r2SCAN+D3(BJ) run on monoclinic hafnium triselenide [P21/m, no. 11], under uniaxial strain of +2% in the [100] direction, other dimensions fixed finished: strain energy Es = 2.650 meV atom⁻¹, uniaxial stress (tension positive) = 1.824 GPa
r2SCAN+SOC run on monoclinic Hf2WAl2Ga [C2/m, no. 12], +6.75% [001]/[010] shear strain finished: electronic density of states near the Fermi level (within about 0.2 eV) = 0.572 states/eV per atom
r2SCAN run on trigonal Y2ZrP3 [P-3m1, no. 164] finished: crystallographic density Dx = 4.728 g/cm³, avg. NN distance rNN = 2.746 angstrom, cell length a = 3.903 angstrom, c-axis length = 9.638 angstrom, ⟨d⟩ from the P site to its 6 NNs = 2.768 angstrom
vdW-DF run on cubic pyrochlore calcium pyrotantalate finished: calculated minimum vertical band gap = 2.373 eV